{"compound": "tetragonal CaSiN2", "space_group": "No. 122", "method": "r2SCAN", "highest longitudinal piezoelectric constant e [C m⁻²]": 1.43, "maximum longitudinal piezoelectric strain constant [pC/N]": 11.4, "largest shear piezoelectric strain coefficient [pC/N]": 51.0, "hydrostatic charge coefficient dh (absolute value) [pC/N]": 0.0, "maximum g33 over all directions [mV m/N]": 73.2, "maximum piezoelectric coupling k² for the thickness mode [%]": 5.4}
{"compound": "tetragonal Hg3BeTe4", "space_group": "No. 121", "system": "absolute temperature 300 K", "method": "r2SCAN+rVV10", "frequency at which the normalised accumulated lattice thermal conductivity for 100 nm crystallites reaches 50% [1/cm]": 25, "frequency at which the normalised accumulated lattice thermal conductivity for 100 nm crystallites reaches 90% [1/cm]": 66}